Calculated properties

intermetallic ZrTiBi (space group #139) was studied in r²SCAN+rVV10, where its density equals 8.86 g/cm³, its cohesive energy equals 4.87 eV/atom and its states at Fermi level equals 0.463 per eV per atom. Within r2SCAN, intermetallic Mg3BeGa5 (space group #189) is found to have a formation energy of -0.08 eV/atom.